Computed values

Q: What does mBEEF give for hexagonal SnSTe in P6_3mc (+2% uniaxial strain along [1-100], other dimensions held)?
A: The DOS within ~0.2 eV of E_F is 0.158 states/eV per atom.